Q: What does HSE06 on r2SCAN geometries give for an O atom (neighbours Zn at 1.95 Å (which has 5 O), Zn at 2.00 Å (4 O), In at 2.05 Å (6 O); 3.69 Å from the defect) at an O vacancy holding one H (charge -1; as H on metal; the missing O was bonded to 1 In and 2 Zn; nearest metals Zn at 1.9 Å, In at 2.2 Å, Zn at 2.4 Å, Ga at 3.0 Å and Zn at 3.5 Å) in amorphous InGaZnO4 (remark: such values missed their lab check; a learned potential made the glass; metals trap two of the electrons, and in HSE06 such forms are almost never as stable as charge +1)?
A: The ¹⁷O quadrupolar coupling constant C_Q is 4.67 MHz and the η (EFG) is 0.46.